1. diamond cubic silicon, substitutional aluminum paired with substitutional nitrogen, charge state 0, C_3v symmetry: r²SCAN mean N–Si distance over 3 neighbors of the defect N atom in a 64-site cell with one k-point 1.986 angstrom, length of the Al–N bond at the defect center in a supercell of 64 lattice sites with single-k-point sampling 2.123 angstrom, net μ_spin 0 μ_B